Calculated properties

We ran PBE on Be6N2O3 in R3m, No. 160 and found that its net magnetic moment μ is 0.00 Bohr magnetons per atom.

We ran PBE on ordered AgTe0.5S0.5 in P21/c, No. 14 and found that its net magnetic moment μ is 0.00 Bohr magnetons per atom.

We ran r2SCAN on hafnium indium carbide MAX phase and found that its net magnetic moment μ is 0.00 Bohr magnetons per atom.

We ran PBE on LiV2F6 in P42/mnm and found that its net magnetic moment μ is 0.56 Bohr magnetons per atom.

We ran r2SCAN on ordered Hf0.5Ti0.5Ni in Fm-3m, No. 225 and found that its net magnetic moment μ is 0.00 Bohr magnetons per atom.

We ran PBE on half-Heusler NiSbSc and found that its net magnetic moment μ is 0.00 Bohr magnetons per atom.

When GdPdRhSn in F-43m, No. 216 is calculated with PBE, the net magnetic moment μ is 0.00 Bohr magnetons per atom.

We ran PBE0 on As2K2Ni in Cmcm, No. 63 and found that its net magnetic moment μ is 0.00 Bohr magnetons per atom.